crystal  space group  case  functional  ε⊥ (normal to the (0001) plane) [%]
BaGe2MgO8Sr2  P-3m1  (0001) plane strained biaxially by -1.5%  DFT (PBE)  0.538
AlGaO3  R-3  (0001) plane strained biaxially by +1.5%  DFT (PBE)  -0.856